Simulation summary

Crystal	System	Functional	Remark	Binding energy (positive if bound) relative to a free H atom and a free F atom (charge +2 before and after) [eV]	Binding energy (positive if bound) relative to a free H atom and a free F atom (Fermi level at the VBM of amorphous InGaZnO4) [eV]	Binding energy (positive if bound) relative to a free H atom and a free F atom (Fermi level at mid-gap of amorphous InGaZnO4) [eV]	Binding energy (positive if bound) relative to a free H atom and a free F atom (Fermi level at the CBM of amorphous InGaZnO4) [eV]
an O vacancy with added H and F near the interface of amorphous Al2O3 on amorphous InGaZnO4	0.7 Å into the amorphous InGaZnO4 from interface 2	r²SCAN	one site in one model; a lower structure may be missing; an unsure charge correction; not checked against measurements	9.23	9.23	9.23	9.23